Simulation summary

diffusion of the pair of substitutional P and a vacancy on Si sites along the Σ11 (113)[1-10] symmetric tilt grain boundary in fluorite CoSi2 was studied in RPBE (remark: not checked against measurements), where its segregation energy relative to the same defect in bulk CoSi2 (negative = favourable) equals -1.31 eV.